Calculated properties

DFT (PBE) run on monoclinic LaYTa2O8 (No. 3), +0.5% [010] uniaxial strain finished: cell volume per atom = 13.4 Å^3/atom